First-principles data

At the DFT (PBEsol) level, Sr3CuFe2O6 [P4/mmm] shows a density of states within about 0.4 eV of the Fermi energy of 0.428 states/eV per atom, a DOS spin polarization near E_F of -58.44 % and a max. atomic spin moment m_s of 2.487 μ_B.
At the rev-vdW-DF2 level, tantalum molybdenum telluride (TaMoTe4) [P-3m1] (remark: doubtful) shows a density of states within about 0.4 eV of the Fermi energy of 0.434 states/eV per atom.
According to DFT (PBE), tantalum tungsten molybdenum nitride (TaW2Mo3N6) [P3m1] (+1.5% (11-20) biaxial strain) has a density of states within about 0.4 eV of the Fermi energy of 0.697 states/eV per atom, an E_strain of 6.245 meV atom⁻¹ and a mean in-plane normal stress in the tension-positive convention of 5.602 GPa.
At the PBE+D3(BJ) level, WMo2ReS8 [P-6m2] (+2.4% biaxial strain in the (0001) plane) shows a density of states within about 0.4 eV of the Fermi energy of 0.272 states/eV per atom, an E_strain of 12.24 meV atom⁻¹ and a mean in-plane normal stress in the tension-positive convention of 4.542 GPa.
According to DFT (PBE), Si2CGe [Pm] has a density of states within about 0.4 eV of the Fermi energy of 0.125 states/eV per atom.
At the DFT (r2SCAN) level, intermetallic Fe2PtNi9 [P4/mmm] shows a density of states within about 0.4 eV of the Fermi energy of 0.821 states/eV per atom, a DOS spin polarization near E_F of -61.78 % and a max. atomic spin moment m_s of 3.107 μ_B.
At the DFT (r2SCAN) level, titanium niobium vanadium oxide (Ti2NbVO8) [Cmm2] (pressure: 6 GPa) shows a density of states within about 0.4 eV of the Fermi energy of 0.313 states/eV per atom, a DOS spin polarization near E_F of 84.95 % and a max. atomic spin moment m_s of 1.551 μ_B.
At the DFT (PBE) level, Te2MoSe9 [Cmmm] shows a density of states within about 0.4 eV of the Fermi energy of 1.066 states/eV per atom.
At the AM05+SOC level, ordered W0.5Mo0.5Al5 [P312] (+6.75% shear, axes [11-20] and [1-100]) shows a density of states within about 0.4 eV of the Fermi energy of 0.215 states/eV per atom.
According to GFN1-xTB (tight binding), tantalum molybdenum sulfide (TaMo3S8) [Imm2] (-1.5% (010) biaxial strain) (remark: doubtful: it relaxed to a cell whose proportions differ from the given one's by over 8%) has a density of states within about 0.4 eV of the Fermi energy of 0.329 states/eV per atom, an E_strain of 4.647 meV atom⁻¹ and a mean in-plane normal stress in the tension-positive convention of -3.055 GPa.
According to DFT (PBE), iridium nickel silicide (IrNi3Si8) [Cmmm] has a density of states within about 0.4 eV of the Fermi energy of 0.260 states/eV per atom.
At the DFT (PBE) level, GeSi7C7Sn [P3m1] shows a density of states within about 0.4 eV of the Fermi energy of 0.138 states/eV per atom.